r2SCAN + SOC predicts that hole carriers in rhombohedral ordered Ga0.5Al0.5Sb (R3m) (remark: The undoped crystal's own electrons and holes change the coefficient by 10 μV/K or more up to 10¹⁸ per cm³ at 600 K and up to 10¹⁹ at 900 K, and the second set's often at heavier doping and lower temperature too. Those values hang on the gap, and on giving electrons and holes the same relaxation time. r2SCAN usually makes a gap too narrow. HSE06 gives these bands a gap of 0.81 eV) has a Seebeck coefficient at 600 K (doping 1e+18 per cm³) of 495 μV/K, a Seebeck coefficient at 600 K (doping 1e+19 per cm³) of 314 μV/K, a Seebeck coefficient at 600 K (doping 1e+20 per cm³) of 143 μV/K and a Seebeck coefficient at 600 K (doping 1e+21 per cm³) of 53 μV/K.
HSE06 + SOC predicts that electrons in SrAu2SnSe4 (I222) has a Seebeck coefficient at 600 K (doping 1e+18 per cm³) of -520 μV/K, a Seebeck coefficient at 600 K (doping 1e+19 per cm³) of -329 μV/K, a Seebeck coefficient at 600 K (doping 1e+20 per cm³) of -180 μV/K and a Seebeck coefficient at 600 K (doping 1e+21 per cm³) of -90 μV/K.
r2SCAN + SOC predicts that hole carriers in hexagonal HoCuPb (P6_3mc) (remark: The undoped crystal's own electrons and holes change the coefficient by 10 μV/K or more up to 10²⁰ per cm³ at 300 K, up to 10²⁰ at 600 K and up to 10²¹ at 900 K, and the second set's often at heavier doping and lower temperature too. Those values, of which some even have their sign reversed, hang on the overlap, and on giving electrons and holes the same relaxation time. r2SCAN can close a real gap. In the DFT code and without spin-orbit coupling, HSE06 gives these bands no gap) has a Seebeck coefficient at 600 K (doping 1e+18 per cm³) of -27 μV/K, a Seebeck coefficient at 600 K (doping 1e+19 per cm³) of -27 μV/K, a Seebeck coefficient at 600 K (doping 1e+20 per cm³) of -26 μV/K and a Seebeck coefficient at 600 K (doping 1e+21 per cm³) of 9 μV/K.
r2SCAN + SOC predicts that hole carriers in cubic barium neodymium niobate (Ba2NdNbO6) (Fm-3m) has a Seebeck coefficient at 600 K (doping 1e+18 per cm³) of 849 μV/K, a Seebeck coefficient at 600 K (doping 1e+19 per cm³) of 651 μV/K, a Seebeck coefficient at 600 K (doping 1e+20 per cm³) of 453 μV/K and a Seebeck coefficient at 600 K (doping 1e+21 per cm³) of 258 μV/K.